Simulation summary

Mn2CuZn12 in Pmmm by r2SCAN meta-GGA => energy of formation 0.00 eV per atom